Simulation summary

orthorhombic Ni₃CoSi₈ (Fmmm, orthorhombic), Si_Ni⁰ (site 1 of 2), 24-atom cell by LAK => density of electronic states g(E) within roughly 0.4 eV on either side of the Fermi level 0.268 states/eV per atom
InGa5P6 (Pmm2), neutral P vacancy (site 1 of 4), 24-atom cell by r2SCAN (remark: doubtful: the moment doesn't fit the electron count, so bands are partly filled on this k-mesh) => net spin magnetisation per cell 0.889 μB, largest atomic spin magnetic moment 0.099 μB
orthorhombic Cd₇PbS₈ (Amm2, orthorhombic) by DD-RSH-CAM => calculated widest band gap in the vicinity of the Fermi level 1.760 eV, calculated energy gap between occupied and unoccupied states 1.760 eV
tetragonal Co₂BaB₂ (I4/mmm, tetragonal), (100) surface, 12.6 Å film by r2SCAN => mean nearest-neighbour (NN) spacing 2.177 Å, slab thickness between the outermost nuclei 11.41 Å, shortest nearest-neighbor distance 1.876 Å
tetragonal Al₂Zn₂Ca (I4/mmm, tetragonal) by LDA (remark: doubtful: it includes the strain energy of another functional's geometry) => formation energy per atom -0.3 eV atom⁻¹
monoclinic AgAu₆Zr (C2/m, monoclinic), V_Au⁰ (next to 1 Ag, 8 Au and 3 Zr), 32-atom cell, from the pure elements by PET-MAD-S 1.6 (machine-learned potential) => defect formation enthalpy ΔH_f 0.9 eV
rhombohedral InBiO₃ (R3c, rhombohedral), (11-20) surface, 8.8 Å film by HISS+SOC => calculated minimum direct band gap 4.019 eV
tetragonal RhTi₅ (P4/mmm, tetragonal) by PBEsol => density of electronic states g(E) within roughly 0.4 eV on either side of the Fermi level 1.300 states/eV per atom
monoclinic Ti₂HfMgO₇ (C2, monoclinic), Tiᵢ⁰, 33-atom cell by DD-RSH-CAM => calculated energy gap between occupied and unoccupied states 3.571 eV, net spin magnetisation per cell 4 μB, largest atomic spin magnetic moment 0.906 μB
tetragonal AlGa₄Sb₅ (I-4m2, tetragonal) by PET-OMAD-S (machine-learned potential) => V/N 29 Å^3/atom
tetragonal Zn₃BeTe₄ (I-42m, tetragonal), As_Te, 1 in 16 by HSE06 => calculated widest band gap in the vicinity of the Fermi level 2.589 eV, calculated energy gap between occupied and unoccupied states 0.000 eV
monoclinic GeSiN₂O (Cc, monoclinic) by HSE06 => calculated widest band gap in the vicinity of the Fermi level 5.571 eV, calculated energy gap between occupied and unoccupied states 5.571 eV
triclinic Sn₂Pd₁₃ (P-1, triclinic), (001) surface, 15.4 Å film by r2SCAN => E_surf 1.7 J/m2
MnGe (P6/mmm), (10-10) surface, 11.6 Å film by r2SCAN+rVV10 => net magnetization 1.3 μB/atom
tetragonal SnCuAg₂Se₄ (I-42m, tetragonal), (100) surface, 14.2 Å film by r2SCAN+D3(BJ) => density of electronic states g(E) within roughly 0.2 eV on either side of the Fermi level 0.486 states/eV per atom
orthorhombic CuNiRuTa (Pmmm, orthorhombic), Pd_Cu, 1 in 8 by PBEsol => a 3.537 Å, length of lattice vector b 3.757 Å, lattice constant c 3.946 Å, average of the 12 shortest interatomic distances from the doping site 2.678 Å, ΔV_atom/V_atom 0.676 %